Simulation summary

r2SCAN+SOC predicts that Cu2Ga2STe3 in C2 (+2% biaxial strain in the (001) plane, other dimensions held) has an energy relative to the unstrained cell of 8.215 meV/atom and a mean in-plane stress, positive in tension of 2.520 GPa.

optPBE-vdW gives ordered Cd0.5Zn0.5Al0.5In1.5O4 in R3m (remark: doubtful: the cell and its end members may not have kept one structure) an energy of mixing from CdZnIn4O8 and CdZnAl4O8 in the R3m structure of 60.47 meV/atom.

DFT-PBEsol predicts that Ti3W in Amm2 has a volume of 16.2 Å³/atom.

HSEsol gives ordered ScTe0.5Se0.5 in P-6m2 (+4.5% uniaxial strain along [0001], other dimensions held) a theoretical band gap of 0.00 eV.

HSE06+BSE gives rutile-type O2Zr (+3% biaxial strain in the (001) plane) a binding energy of the lowest direct exciton of 0.438 eV and a refractive index at 589 nm with excitons of 2.268. As measured, unstrained O2Zr (phase not stated) has a refractive index of 2.2 (mean index).

PET-OMat-S (machine-learned potential) predicts that NbRuSi in P-6m2 (+1% biaxial strain in the (10-10) plane) has a lowest optical phonon at the zone centre (negative if imaginary) of 118.6 cm⁻¹.

MS-PBEl gives AsF5K2O in I4mm an energy of formation of -2.27 eV/atom.

DFT-PBEsol predicts that CdSb2PbO6 in R3 has an elastic constant C13 of 7.97 GPa, an elastic constant C33 of 39.23 GPa, an elastic constant C44 of 10.74 GPa, a Poisson's ratio (Hill average) of 0.339, a longitudinal speed of sound in a polycrystal of 2.862 km/s and a transverse speed of sound in a polycrystal of 1.414 km/s.